At the LDA on r²SCAN+rVV10 geometries level, a freestanding (101)-oriented Hf0.5Zr0.5O2 thin film 6 cation layers thick, cut from the ferroelectric orthorhombic Pca2_1 phase (P ∥ c, alternating Hf/Zr planes, 3 H2O(ads) per face and 1 H⁺ moved (P+ face → P− face) per 37 Å²) (remark: not checked against measurements; the bare film is only metastable) shows an E_ads(H2O) per cell vs. the bare slab (negative = favourable) of -11.691 eV.
At the harmonic transition-state theory on optB88-vdW//rev-vdW-DF2 level, the reaction Al(CH3)2(Cp)* → Al(CH3)2* + (Cp)* on Al/Cu-terminated η2-CuAl(001) (axes b < c < a) (remark: the same calculation in rev-vdW-DF2 missed its lab check on barriers) shows a log10(kf/s⁻¹) at 200 °C of 11.1, a log10(kf/s⁻¹) at 300 °C of 11.2, a log10(kf/s⁻¹) at 400 °C of 11.2, a log10(k_rev/s⁻¹) at 300 °C, per site at unit coverages of 8.9 and a log10 of the reaction probability per gas-surface collision at 300 °C of 0.0.
According to harmonic transition-state theory on RPBE//rev-vdW-DF2, the reaction Ir(C2H4)2(Cp)* → Ir(C2H4)(Cp)* + C2H4* on Ir(111) precovered with 1.9 (Cp) per nm² (cell cross-section 1.61 nm^2) (remark: the layer has a lower arrangement that the search missed; the barrier may be too high, as the path starts above the reactants' lowest state; may be too fast, as any rise to the separated fragments isn't counted; the reactant is unbound in this method, so this means little) has a log10(kf/s⁻¹) at 200 °C of -9.9, a log10(kf/s⁻¹) at 300 °C of -5.9 and a log10(kf/s⁻¹) at 400 °C of -3.1.
At the rev-vdW-DF2 level, the band of the symmetric Mo-C stretch of CH3 bonded to three Mo (one mode per cell) at the reacting site after the step NMe2* → NMe* + CH3* (earlier: NMe2 is adsorbed alone) on clean Mo(110) (supercell cross-section 1.1 nm²) (remark: such values missed their lab check in r2SCAN+rVV10; the product may have lower forms) shows a band position (harmonic approximation) of 393 1/cm.
According to r2SCAN, a Ga atom (bonded to 5 O; to 6 O without the defect; 3.84 Å from the defect) at an O vacancy (charge +2; the missing O was bonded to 4 Ga; nearest metals Ga at 2.1 Å, Ga at 2.1 Å, Ga at 2.3 Å, Ga at 2.4 Å and Ga at 3.1 Å) in Ga2O3 in the amorphous phase (remark: not checked against measurements; a learned potential made the glass; without the cell's charged background, about 0.2 eV higher per unit of positive charge; with the core hole its sign may differ) has an initial-state gallium 1s core-electron binding energy minus its mean value in the film without defects of -0.05 eV and an initial-state Ga 1s core-level binding energy shift relative to the same atom in the defect-free structure of 0.27 eV.
At the rev-vdW-DF2 level, the SiH2I–I bond-breaking step SiH2I2* → SiH2I* + I* on Si-terminated t-WSi2(112) with 4.8 CH3 nm⁻² preadsorbed (cell cross-section 1.24 nm^2) (remark: the barrier may be too high, as the path starts above the reactants' lowest state; the surface itself rearranges; the layer rearranges into a higher form than its reference, and a lower one may exist) shows a length of the breaking Si-I bond in the transition state of 2.63 Å, a rigid-slab imaginary frequency at the first-order saddle point, given as a positive number of 68 1/cm, a Bader charge on the adsorbate in the transition state (net) of -0.24 e and a ZPVE correction to the forward barrier height of -0.03 eV.
According to HISS, F_i in a-In-Ga-Zn-O (In:Ga:Zn = 1:1:2) (site where it relaxes to a fluoride ion in the -1 charge state, F coordinated to Ga (1.91 Å) and In (2.22 Å), Fermi level at the CBM, relative to ½F2) (remark: a learned potential made the glass; not checked against measurements; one site in one model; includes a lasting rearrangement of the glass) has an energy required to form the defect in charge state -1 of -3.79 eV.
At the rev-vdW-DF2 level, the reaction MoOCl4(g) + Si2Cl6(g) + 6 H2(g) → MoSi2(s) + 10 HCl(g) + H2O(g) (remark: this method missed its lab check, putting depositions too far uphill) shows a ZPE-uncorrected reaction energy (electronic energies only) of 3.73 eV, a ΔG_rxn (200 °C, each gas at 1 bar) of 1.68 eV, a ΔG_rxn (300 °C, each gas at 1 bar) of 1.22 eV and a ΔG_rxn (400 °C, each gas at 1 bar) of 0.77 eV.
At the HSE06 level, an oxygen atom occupying an arsenic lattice site paired with a selenium atom occupying an arsenic lattice site (OAs–SeAs) in zincblende GaAs (space group No. 216) (charge +1, spin 1/2, about Cs symmetry, nucleus: As with 4 Ga at 2.43 to 2.46 Å, 6.32 Å from the atom with the most spin) (remark: this charge is never the stable one) shows a ∫(ρ↑ − ρ↓) dV over the atom's Voronoi cell of 0.013 electrons, an atomic s spin population ρs (PAW sphere) of 0.001 electrons and a net p-electron spin within the atom's projector augmented-wave sphere of 0.007 electrons.
At the DD-RSH-CAM level, a rhenium atom occupying a hafnium lattice site (ReHf) in zircon-type HfSiO4 (remark: spin-orbit coupling matters here, and is left out; less sure for a partly filled d or f shell) shows an E(0/-1) - E_VBM of 5.47 eV and an E_CBM - E(0/-1) of 3.42 eV.
According to r²SCAN+rVV10, a C atom (in C4H10AlO2; bonded to 3 H and O) of the adsorbed product of the step O-AlMe(OiPr)* + H2O2 → O-Al(OMe)(OiPr)* + H2O (earlier: AlMe2(OiPr) monomer binds at O-H and loses Me as CH4) on hydroxylated α-Al2O3(0001), with 15.3 bridging OH per nm² (coverage 0.73 per nm²) (remark: the product may have lower forms) has a d(C–H) of 1.10 Å, a d(C–O) of 1.39 Å and a height along the surface normal, measured from the adsorbate-free slab's topmost heavy atom of 2.8 Å.
At the B3LYP-D4/C-PCM level, SiF3-NHSiF3 (silicon nitride cluster model) + HF in water at the first intermediate of Si-N cleavage (3 further explicit waters, etchant at 1 mol/L, associative path; at this point: adduct) shows a Si–N distance to the leaving group of 1.732 Å.
At the G0W0@ωB97X-D3(BJ)//ωB97X-D3(BJ) level, gaseous Cu(nacnac)(SMe2) (name: (dimethyl sulfide)(N,N'-dimethyl-2,4-pentanediiminato)copper) (remark: not checked against measurements) shows a binding energy of occupied level 19 counted down from the HOMO, degenerate levels counted once of 14.8 eV, a binding energy of occupied level 20 counted down from the HOMO, degenerate levels counted once of 15.1 eV, a binding energy of occupied level 21 counted down from the HOMO, degenerate levels counted once of 15.2 eV, a binding energy of occupied level 22 counted down from the HOMO, degenerate levels counted once of 15.7 eV, a binding energy of occupied level 23 counted down from the HOMO, degenerate levels counted once of 15.8 eV and a binding energy of occupied level 24 counted down from the HOMO, degenerate levels counted once of 16.4 eV.
At the r2SCAN level, Si dangling bond with two N and one O back bonds near the Si(001)/Si4O5N2 interface (1.9 Å into the amorphous Si4O5N2 from interface 1, total charge +1, reaction: Si-H → bare Si + H on a nearby anion) (remark: one path at one site in one model; only H's modes are counted; not checked against measurements) shows a zero-point vibrational energy (ZPVE) correction to the forward barrier height, with H of -0.101 eV, a zero-point energy contribution to the forward reaction barrier for deuterium of -0.071 eV, a zero-point shift of the backward barrier, protium of -0.161 eV, a zero-point energy correction to the reverse barrier for deuterium of -0.114 eV, a ZPE correction to the reaction energy (H) of 0.060 eV and a difference in zero-point energy between products and reactants, with deuterium of 0.042 eV.
At the PBEsol level, amorphous Ni45Al30N25 (melt-quenched, begun with parallel moments) (remark: its elements have begun to separate, so it may depend on the cell's size; a learned potential made the glass) shows a density of states at the Fermi energy N(EF) of 0.52 states/(eV atom).
At the LAK on r²SCAN geometries level, an O atom (bonded to 2 In and 1 Ga at 1.85 to 2.14 Å) in a-InGaZnO (In:Ga:Zn = 2:3:1) (quenched, defect-free, sample ID 4) (remark: such values missed their lab check; a learned potential made the glass) shows a ¹⁷O quadrupole coupling constant (C_Q) of 4.43 MHz.
According to PBEsol, the band of the symmetric N-H stretch of hydrogen-bonded NH2 bonded to Hf and Si (one mode per cell) at the reacting site after the step N-HfCl3* + N2H4 → N-HfCl2(NHNH2)* + HCl (earlier: HfCl4 binds at N-H and loses Cl as HCl) on β-phase Si3N4 (0001) surface with areal densities of 6.0 NH2/nm² and 6.0 NH/nm² (supercell cross-section 1.5 nm²) (remark: such values missed their lab check in r2SCAN+rVV10; the product may have lower forms) has a band position (harmonic approximation) of 3153 1/cm.
According to PBEsol, the band of the Si-H stretch of SiH bonded to Ge and two Si (one mode per cell) at the reacting site after the step Br* + H* → HBr(g) (at two bonded surface atoms (Ge-Br and Ge-H)) on Si(110) with adsorbed H covering the rest of the surface (supercell cross-section 1.3 nm²) (remark: the product may have lower forms) has a band position (harmonic approximation) of 2061 1/cm.
At the DD-r²SCAN level, a technetium atom occupying a silicon lattice site (TcSi) in zincblende SiGe (ordered phase of the alloy, minimum-energy defect configuration at each q) (remark: not checked against measurements) shows a minimum principal component of the elastic dipole tensor for q = 0 (positive = expansive) of 1.1 eV, an intermediate principal elastic dipole component, charge 0 (sign convention: positive = expansive) of 1.1 eV and a largest eigenvalue of the defect force-dipole tensor at charge 0 (positive when the defect expands the lattice) of 2.3 eV.
At the CCSD(T)//ωB97X-D3(BJ) level, the gas-phase dissociative ionization Si(tBu)F3 + e⁻ → SiF3⁺ + tBu + 2 e⁻ (remark: not checked against measurements) shows a reaction threshold energy from thermochemistry at 0 K of 13.06 eV.
According to r²SCAN with half a core hole, an O atom (neighbours Ga at 1.85 Å (which has 5 O), Zn at 1.88 Å (4 O), Zn at 1.95 Å (4 O)) in gallium zinc oxide (amorphous, 2 Ga per 1 Zn) (undefected host, quenched structure no. 7, broadening width 1 eV, energies corrected to reproduce the experimental peak in ZnO) (remark: such values missed their lab check; a learned potential made the glass) has a rising-edge energy at 0.25 Mb in the O K-edge absorption spectrum of 532.27 eV, an intensity-weighted mean energy of the O K-edge absorption (528–548 eV) of 539.01 eV, an O K-edge NEXAFS peak position (1st of 3) of 535.1 eV, a photon energy of O K-edge absorption peak 2 of 3 of 537.4 eV and an O K-edge absorption peak energy (3rd of 3 peaks) of 541.1 eV.
At the r²SCAN+rVV10 level, the reaction As-As + H2 → As-H + H-As of one molecule with one As-As bond in As2Se3 glass (reacting bond 2.54 Å long, chosen for a low transition-state energy, attacked atom As bonded to 2 Se and 1 As, leaving atom As bonded to 2 Se and 1 As, angles 84° and 99° to the bond) (remark: a learned potential made the glass; the gap nearly closes, so one determinant may be unreliable) shows a theoretical Eg(Γ) at the transition state of 0.22 eV.
At the r²SCAN+rVV10 level, one Ne atom in Al2SiO5 glass (at one cell's bottleneck, in a ring of 4 Al, 2 Si and 6 O atoms, centred 1.86 Å from the nearest atom of the undisturbed glass, closest contact Ne to O 2.25 Å, at the transition state) (remark: a learned potential made the glass) shows a net Bader charge of the neon atom of -0.06 e, a maximum host-atom displacement of 0.51 Å and a glass strain energy of 0.60 eV.
At the transition-state theory with Eckart tunneling on PBE0-D3(BJ)//ωB97X-D3(BJ) level, the formation of WO(OH)Cl2F from WO2Cl2 and HF via gas-phase addition (remark: not checked against measurements; part of the path wasn't followed, so the barrier may be higher; may be far slower at low pressure) shows a common logarithm of the high-pressure limiting rate coefficient in cm³ molecule⁻¹ s⁻¹ at 100 °C of -16.9, a common logarithm of the high-pressure limiting rate coefficient in cm³ molecule⁻¹ s⁻¹ at 200 °C of -16.2, a common logarithm of the high-pressure limiting rate coefficient in cm³ molecule⁻¹ s⁻¹ at 300 °C of -15.7 and a common logarithm of the high-pressure limiting rate coefficient in cm³ molecule⁻¹ s⁻¹ at 400 °C of -15.3.